compound & system & theory & remark & result \\
\hline
glassy Ga$_{2}$O$_{3}$ & Ga atom (bonded to 5 O at 1.91 to 1.99 Å), defect-free, quenched sample 8 & LAK on r2SCAN geometries & such values missed their lab check; a learned potential made the glass & C_Q (e²qQ/h) of ⁷¹Ga 25.8 MHz \\
a-Ga-Zn-O (cation ratio Ga:Zn = 1:1) & Ga atom (bonded to 4 O; 3.78 Å from the defect) at an O vacancy (charge 0; the missing O was bonded to 1 Ga and 3 Zn; nearest metals Zn at 1.5 Å, Zn at 1.6 Å, Zn at 1.9 Å, Ga at 1.9 Å and Zn at 3.7 Å) & DFT-r2SCAN & such values missed their lab check; a learned potential made the glass & C_Q (e²qQ/h) of ⁷¹Ga -12.6 MHz; asymmetry η$_{Q}$ of the quadrupole coupling tensor 0.60 \\
a-In-Ga-O (cation ratio In:Ga = 1:5) & Ga atom (neighbours O at 1.89, 1.90 and 1.92 Å; H at 1.54 Å; nearest metal Ga at 3.10 Å; 1.54 Å from the defect) at interstitial H (charge -1; as H on metal; nearest metals Ga at 1.5 Å, In at 2.5 Å, Ga at 2.8 Å, Ga at 2.9 Å and Ga at 3.2 Å) & LAK on r2SCAN geometries & such values missed their lab check; a learned potential made the glass; usually not the lowest form at this charge; the sign means little, as η is near 1 & C_Q (e²qQ/h) of ⁷¹Ga 35.2 MHz; asymmetry η$_{Q}$ of the quadrupole coupling tensor 0.89 \\
amorphous phase of In-Ga-Zn-O with 1:2:1 cation stoichiometry & Ga atom (bonded to 5 O; 3.95 Å from the defect) at an O vacancy holding one H (charge +1; as H on metal; the missing O was bonded to 1 In and 2 Ga; nearest metals Ga at 1.8 Å, Ga at 2.2 Å, In at 3.3 Å, In at 3.4 Å and Ga at 3.5 Å) & DFT-r2SCAN & such values missed their lab check; a learned potential made the glass & C_Q (e²qQ/h) of ⁷¹Ga 17.5 MHz; asymmetry η$_{Q}$ of the quadrupole coupling tensor 0.76 \\
a-Ga-Zn-O (cation ratio Ga:Zn = 5:1) & Ga atom (bonded to 4 O; 3.83 Å from the defect) at an O vacancy with one H 2.2 Å away (charge -1; as H on metal; the missing O was bonded to 2 Ga and 1 Zn; the metals nearest to the vacant site are Ga at 1.6 Å, Ga at 1.7 Å, Zn at 2.4 Å, Ga at 3.0 Å and Ga at 3.1 Å) & DFT-r2SCAN & such values missed their lab check; a learned potential made the glass; metals trap two of the electrons & C_Q (e²qQ/h) of ⁷¹Ga 16.4 MHz; asymmetry η$_{Q}$ of the quadrupole coupling tensor 0.57 \\
a-Ga-Zn-O (cation ratio Ga:Zn = 2:1) & Ga atom (neighbours O at 1.88, 1.92, 1.92 and 1.96 Å; H at 1.69 Å; nearest metal Zn at 2.80 Å; 1.69 Å from the defect) at interstitial H (charge -1; as H on metal; nearest metals Ga at 1.7 Å, Ga at 1.8 Å, Zn at 2.7 Å, Zn at 3.0 Å and Ga at 3.1 Å) & HSE06 on r2SCAN geometries & such values missed their lab check; a learned potential made the glass; usually not the lowest form at this charge & C_Q (e²qQ/h) of ⁷¹Ga 12.1 MHz; asymmetry η$_{Q}$ of the quadrupole coupling tensor 0.79 \\
amorphous In-Ga oxide (In:Ga = 2:1) & Ga atom (bonded to 5 O; 3.77 Å from the defect) at an O vacancy (charge +2; the missing O was bonded to 4 In; nearest metals In at 2.3 Å, In at 2.3 Å, In at 2.5 Å, In at 2.7 Å and Ga at 3.8 Å) & DFT-r2SCAN & such values missed their lab check; a learned potential made the glass & C_Q (e²qQ/h) of ⁷¹Ga 16.5 MHz; asymmetry η$_{Q}$ of the quadrupole coupling tensor 0.67 \\
amorphous phase of In-Ga-Zn-O with 2:3:1 cation stoichiometry & Ga atom (bonded to 5 O at 1.84 to 2.15 Å), defect-free, quenched sample 5 & LAK on r2SCAN geometries & such values missed their lab check; a learned potential made the glass & C_Q (e²qQ/h) of ⁷¹Ga -21.9 MHz \\
InGaZnO$_{4}$ (amorphous, quench rate = 270 K/ps) & Ga atom (bonded to 4 O; 3.41 Å from the defect) at an O vacancy with one H 2.7 Å away (charge -1; as H on metal; the missing O was bonded to 1 In, 1 Ga and 1 Zn; the metals nearest to the vacant site are In at 1.3 Å, Ga at 1.6 Å, Zn at 2.7 Å, In at 3.1 Å and Ga at 3.4 Å) & LAK on r2SCAN geometries & such values missed their lab check; a learned potential made the glass; metals trap two of the electrons, and in HSE06 such forms are almost never as stable as charge +1 & C_Q (e²qQ/h) of ⁷¹Ga -12.4 MHz \\
amorphous In-Ga-Zn oxide (In:Ga:Zn = 1:4:1) & Ga atom (bonded to 4 O; 3.04 Å from the defect) at interstitial H (charge +1; as a hydroxyl; nearest metals Ga at 2.3 Å, In at 2.8 Å, Ga at 3.0 Å, Zn at 3.1 Å and Ga at 3.2 Å) & HSE06 on r2SCAN geometries & such values missed their lab check; a learned potential made the glass; includes a lasting rearrangement of the glass & C_Q (e²qQ/h) of ⁷¹Ga 13.6 MHz \\
a-In-Ga-O (cation ratio In:Ga = 1:2) & Ga atom (bonded to 4 O; 3.06 Å from the defect) at an O vacancy holding two H (charge 0; as two H on metals; the missing O was bonded to 1 In and 2 Ga; nearest metals Ga at 2.0 Å, Ga at 2.2 Å, In at 2.3 Å, Ga at 2.8 Å and Ga at 3.5 Å) & DFT-r2SCAN & such values missed their lab check; a learned potential made the glass & C_Q (e²qQ/h) of ⁷¹Ga 20.4 MHz; asymmetry η$_{Q}$ of the quadrupole coupling tensor 0.26 \\
a-Ga-Zn-O (cation ratio Ga:Zn = 1:2) & Ga atom (neighbours O at 1.83, 1.84, 2.00 and 2.18 Å; H at 1.63 Å; nearest metal Ga at 2.93 Å; 1.63 Å from the defect) at an O vacancy holding two H (charge 0; as two H on metals; the missing O was bonded to 2 Ga and 1 Zn; nearest metals Zn at 1.7 Å, Ga at 2.3 Å, Ga at 2.3 Å, Zn at 3.4 Å and Ga at 3.4 Å) & LAK on r2SCAN geometries & such values missed their lab check; a learned potential made the glass & C_Q (e²qQ/h) of ⁷¹Ga 20.4 MHz; asymmetry η$_{Q}$ of the quadrupole coupling tensor 0.80 \\
a-In-Ga-O (cation ratio In:Ga = 3:1) & Ga atom (bonded to 5 O at 1.86 to 2.17 Å), defect-free, quenched sample 8 & LAK on r2SCAN geometries & such values missed their lab check; a learned potential made the glass & C_Q (e²qQ/h) of ⁷¹Ga 18.2 MHz \\